Mn3TeO6 (R-3) / r2SCAN+U / maximum local magnetic moment: 4.19 μB / saturation magnetisation μ_0M_s: 0.00 T / energetic preference for ferromagnetism over the lowest-lying alternative ordering: -15 meV per magnetic atom
Fe$_2$Mn$_5$O$_8$ (I$\bar{4}$m2, #119) / r2SCAN+U / maximum local magnetic moment: 4.01 μB / saturation magnetisation μ_0M_s: 0.29 T / energetic preference for ferromagnetism over the lowest-lying alternative ordering: -248.2 meV per magnetic atom
FeTe$_2$Ti (P$\bar{3}$m1, #164) / DFT-r2SCAN / maximum local magnetic moment: 3.05 μB / saturation magnetisation μ_0M_s: 0.00 T / absolute value of the spin polarization at E$_F$: 0.0 %
ClHMnO (P6$_3$mc, #186) / r2SCAN+U+rVV10 / maximum local magnetic moment: 4.24 μB / saturation magnetisation μ_0M_s: 0.00 T / energetic preference for ferromagnetism over the lowest-lying alternative ordering: -5 meV per magnetic atom
Cu$_2$LiO$_4$Y (I4$_1$/a, #88) / DFT-r2SCAN / maximum local magnetic moment: 0.51 μB / saturation magnetisation μ_0M_s: 0.00 T / energetic preference for ferromagnetism over the lowest-lying alternative ordering: -35.4 meV per magnetic atom
PdV$_5$ (F$\bar{4}$3m, #216) / DFT-PBE / maximum local magnetic moment: 1.31 μB / saturation magnetisation μ_0M_s: 0.24 T / absolute value of the spin polarization at E$_F$: 4 % / energetic preference for ferromagnetism over the lowest-lying alternative ordering: 24 meV per magnetic atom
Al$_8$Fe$_4$Sm (I4/mmm, #139) / DFT-r2SCAN (remark: 4f moments left out; the magnetic order is undecided) / maximum local magnetic moment: 2.05 μB / saturation magnetisation μ_0M_s: 0.44 T / absolute value of the spin polarization at E$_F$: 43 % / energetic preference for ferromagnetism over the lowest-lying alternative ordering: 4 meV per magnetic atom
CdMn2O4 (I41/amd) / DFT-r2SCAN / maximum local magnetic moment: 3.25 μB / saturation magnetisation μ_0M_s: 0.00 T / energetic preference for ferromagnetism over the lowest-lying alternative ordering: -61 meV per magnetic atom
Br$_2$CoI$_2$K$_2$ (P$\bar{4}$, #81) / r2SCAN+U (remark: the magnetic order is undecided) / maximum local magnetic moment: 2.62 μB / saturation magnetisation μ_0M_s: 0.11 T / energetic preference for ferromagnetism over the lowest-lying alternative ordering: 0.0 meV per magnetic atom
Fe$_2$GeMnO$_6$ (R3, #146) / r2SCAN+U / maximum local magnetic moment: 4.01 μB / energetic preference for ferromagnetism over the lowest-lying alternative ordering: -130 meV per magnetic atom
CsFeSe$_3$Sn (Fmmm, #69) / r2SCAN+rVV10 / maximum local magnetic moment: 3.33 μB / saturation magnetisation μ_0M_s: 0.00 T / energetic preference for ferromagnetism over the lowest-lying alternative ordering: -326 meV per magnetic atom
LaOsO4 (C2/c) / DFT-r2SCAN / maximum local magnetic moment: 1.17 μB / saturation magnetisation μ_0M_s: 0.00 T / energetic preference for ferromagnetism over the lowest-lying alternative ordering: -172.9 meV per magnetic atom
IrNaO$_4$Rb (Cm, #8) / DFT-r2SCAN / maximum local magnetic moment: 0.29 μB / saturation magnetisation μ_0M_s: 0.00 T / energetic preference for ferromagnetism over the lowest-lying alternative ordering: -3 meV per magnetic atom
CaMoO$_4$Sc (Imma, #74) / r2SCAN+U / maximum local magnetic moment: 1.77 μB / saturation magnetisation μ_0M_s: 0.00 T / energetic preference for ferromagnetism over the lowest-lying alternative ordering: -43 meV per magnetic atom
CoGa$_2$O$_7$Sr$_2$ (P$\bar{4}$2$_1$m, #113) / DFT-HSE06 / maximum local magnetic moment: 3.12 μB / saturation magnetisation μ_0M_s: 0.00 T
EuNO$_2$P (Cmc2$_1$, #36) / r2SCAN+rVV10 / maximum local magnetic moment: 6.78 μB / saturation magnetisation μ_0M_s: 1.21 T / energetic preference for ferromagnetism over the lowest-lying alternative ordering: 3 meV per magnetic atom